amorphous mixed oxide of indium, gallium and zinc in the atomic proportions 1:4:1, O atom (bonded to 2 Ga and 1 Zn; 3.24 Å from the defect) at an O vacancy holding one H (charge -1; as H on metal; the missing O was bonded to 3 Ga; nearest metals Ga at 1.6 Å, Ga at 1.7 Å, Ga at 2.1 Å, Ga at 3.4 Å and Ga at 3.5 Å) by r²SCAN (remark: such values missed their lab check; a learned potential made the glass; metals trap two of the electrons, and in HSE06 such forms are almost never as stable as charge +1; the sign means little, as η is near 1) → quadrupole coupling C_Q of ¹⁷O 5.30 MHz, field-gradient asymmetry η 0.95
bixbyite yttrium oxide, Al-N pair (Al(Y)–N(O)), net charge +3, at the Y lattice position having 6 O atoms 2.25 to 2.33 Å away by r²SCAN → Bader charge of Y (one atom 4.3 Å from the defect's centre) 2.19 e, Bader charge of Y (one atom 4.4 Å from the defect's centre) 2.21 e
regular Si–Si bond carrying 2 additional H atoms, near the SiO2/Si-strained Si0.75Ge0.25(001) interface, distance from interface 1 into the Si0.75Ge0.25: 1.6 Å by r²SCAN (remark: one site in one model; shallow levels aren't counted; includes a wider rearrangement of the stack; its depth differs with its charge) → stable charge across the gap of Si0.75Ge0.25 0.00 e
indiffusion of atomic nitrogen at the aluminum/ruthenium-terminated RuAl(110) surface, 1.3 × 10¹⁴ N atoms/cm², migration from the most favorable site no deeper than 2.15 Å to the most favorable one 2.15–4.3 Å deep by rev-vdW-DF2 + harmonic transition-state theory (remark: not checked against measurements) → log10 of the rate constant in s⁻¹ (200 °C) -2.2, log10 of the rate constant in s⁻¹ (300 °C) 0.5, log10 of the rate constant in s⁻¹ (400 °C) 2.4
silanol-terminated SiO2 (α-cristobalite, (101) face) with 4.9 single ≡Si–OH sites per nm², O atom (in HMnO; bonded to H and Mn; accepting an H bond from O) of the adsorbed product of the step O-Mn(EtCp)* + H2O → O-Mn(OH)* + EtCpH (earlier: Mn(EtCp)2 binds at O-H and loses EtCp as EtCpH), surface coverage 0.61 nm⁻² by HSE06 ΔSCF on r²SCAN+rVV10 geometries (remark: not checked against measurements; the product may have lower forms) → core-level O 1s binding-energy shift (relative to O bonded to 2 H in gaseous H2O) -2.36 eV
monoclinic HfO2 (P21/c), Tc on Hf's site, charge 0, spin 3/2, about C1 symmetry, nucleus: O with 3 Hf at 2.07 to 2.13 Å, 2.71 Å from the atom with the most spin by PBEsol on HSE06 geometries → isotropic ¹⁷O hyperfine coupling a -7.20 MHz, axial ¹⁷O hyperfine coupling b (A∥ = a + 2b) -2.30 MHz, quadrupole coupling eQVzz/h of ¹⁷O 1.38 MHz, net spin on the atom (in its Voronoi cell) 0.049 electrons
NH3-assisted hydrolysis of the Si–O bond at Si(OH)2-O in ring Si(OH)2O(SiH2O), a cluster model of strained SiO2, in aqueous solution, plus 3 explicit H2O, etchant conc. 1 M, proceeding associatively by LC-ωPBE-D3(BJ)/SMD//B3LYP-D4 (remark: this method missed its lab check) → Gibbs energy of the reactant complex relative to the separated reactants (25 °C) 5.2 kJ/mol, Gibbs energy of the first transition state relative to the separated reactants (Si-O forms and H transfer, 25 °C) 26.2 kJ/mol, Gibbs energy of the intermediate relative to the separated reactants (adduct, 25 °C) -28.0 kJ/mol, Gibbs energy of the second transition state relative to the separated reactants (Si-O breaks, 25 °C) -20.1 kJ/mol, Gibbs energy of the product complex relative to the separated reactants (25 °C) -80.9 kJ/mol
tetragonal rutile tin dioxide, In dopant on a Sn site (In(Sn)), charge 0, spin 1/2, about Cs symmetry, nucleus: Sn with 6 O at 2.06 to 2.08 Å, 3.69 Å from the atom with the most spin by HSE06 (remark: the isotropic part lacks core polarization) → isotropic ¹¹⁹Sn hyperfine coupling a 11.7 MHz, axial ¹¹⁹Sn hyperfine coupling b (A∥ = a + 2b) -0.46 MHz